{"compound": "Ta2C", "space_group": "P-3m1", "system": "calcium diffusion via vacancies, occupying the Ta lattice site, associated with a missing Ta atom", "method": "r2SCAN meta-GGA", "magnetic moment of the calcium atom in the minimum-energy configuration [μ_B]": 0, "relaxation volume Ω_rel of the lowest-energy state [Å3]": 3.5, "d_min(Ca-C) in the lowest-energy configuration [Å]": 2.41, "d_min(Ca-Ta) in the lowest-energy configuration [Å]": 2.96}